Au2Si2Sr in I4/mmm, #139 | r2SCAN | modulus of the gold nuclear quadrupole coupling e²Qq/h 76.7 MHz | highest Au NQR frequency 38.3 MHz | electric field gradient Vzz at Si 0.15 ×10²¹ V/m²
CoIrZr3 in C2/m, #12 | r2SCAN | modulus of the iridium nuclear quadrupole coupling e²Qq/h 384 MHz | highest Ir NQR frequency 195 MHz